{"compound": "gamma-titanium monohydride", "space_group": "P4₂/mmc, #131", "method": "DFT-r2SCAN", "imaginary dielectric function ε2 (interband only) at 0.5 eV": 30, "imaginary dielectric function ε2 (interband only) at 0.75 eV": 31, "imaginary dielectric function ε2 (interband only) at 1 eV": 28, "imaginary dielectric function ε2 (interband only) at 1.25 eV": 25, "imaginary dielectric function ε2 (interband only) at 1.5 eV": 22, "imaginary dielectric function ε2 (interband only) at 2 eV": 18}
{"compound": "ScPdAl4", "space_group": "Cmcm", "method": "DFT-r2SCAN", "imaginary dielectric function ε2 (interband only) at 0.5 eV": 53, "imaginary dielectric function ε2 (interband only) at 0.75 eV": 40, "imaginary dielectric function ε2 (interband only) at 1 eV": 36, "imaginary dielectric function ε2 (interband only) at 1.25 eV": 34, "imaginary dielectric function ε2 (interband only) at 1.5 eV": 36, "imaginary dielectric function ε2 (interband only) at 2 eV": 29}